{"compound": "ordered Ge₀.₅Sn₂.₅N₄", "space_group": "Pm", "system": "(001) plane strained biaxially by +3%, remaining dimensions unchanged", "method": "revPBE+D3(BJ)", "remark": "doubtful: it includes the strain energy of another functional's geometry", "strain energy Es [meV/atom]": 35.35}
{"compound": "NbW₂Mo₃S₆Se₆", "space_group": "P6̄2m", "system": "uniaxial [0001] strain of +1.5%", "method": "rev-vdW-DF2", "remark": "doubtful", "DOS within ~0.4 eV of EF [states/eV per atom]": 0.203}